First-principles data

Q: What does HSE06 give for substitutional F on the O site adjacent to substitutional N on the O site (F(O)–N(O)) in HfO₂ (No. 29) (charge -1, spin 1/2, on the O site with 3 Hf at a mean 2.10 Å and the O site with 4 Hf at a mean 2.18 Å, about C1 symmetry, nucleus: O with 3 Hf at 2.03 to 2.15 Å, 2.15 Å from the atom with the most spin) (remark: this charge is never the stable one; the electron may be partly the host's own)?
A: The principal component of A(¹⁷O) with the smallest absolute value is -9.66 MHz, the oxygen-17 hyperfine interaction tensor eigenvalue with the middle absolute value is -9.92 MHz, the principal component of A(¹⁷O) with the largest absolute value is -26.0 MHz and the core-polarisation term of the isotropic ¹⁷O HFCC is 3.71 MHz.